Simulation summary

Calculations on aluminum atoms randomly occupying silicon lattice sites in TiSi2 (Fddd) (concentration 18% on the silicon sublattice, 11.9 per 100 sites overall) with DFT-PBEsol yield a root-mean-square displacement of the atoms from their lattice sites of 0.07 Å and a largest principal strain against the perfect crystal at equal volume (in any cell, uncertain by up to 2 points) of 0.3 %.
Calculations on magnesium atoms randomly occupying rhodium lattice sites in Rh (Fm-3m) (concentration of 5.8 per 100 host sites) with DFT-PBEsol yield a root-mean-square displacement of the atoms from their lattice sites of 0.03 Å and a largest principal strain against the perfect crystal at equal volume (in any cell, uncertain by up to 2 points) of 0.1 %.
Calculations on randomly placed Br atoms on Cu sites in Cu (Fm-3m) (5.8 per 100 lattice sites) with DFT-PBEsol yield a root-mean-square displacement of the atoms from their lattice sites of 0.18 Å and a largest principal strain against the perfect crystal at equal volume (in any cell, uncertain by up to 2 points) of 0.9 %.
Calculations on niobium atoms randomly occupying ruthenium lattice sites in Ru (P63/mmc) (concentration of 6.2 per 100 host sites) with DFT-PBEsol yield a root-mean-square displacement of the atoms from their lattice sites of 0.04 Å and a largest principal strain against the perfect crystal at equal volume (in any cell, uncertain by up to 2 points) of 0.2 %.